DFT results

According to RPBE at r2SCAN's lattice, hydrogen in an interstitial position complexed with fluorine at the oxygen position in wurtzite BeO (space group P6_3mc, hexagonal) (Cs-symmetric defect, net charge 0) has an average distance between the defect H atom and 2 neighboring Be atoms of 1.384 Å and an average distance between the defect F atom and 2 neighboring Be atoms of 1.584 Å.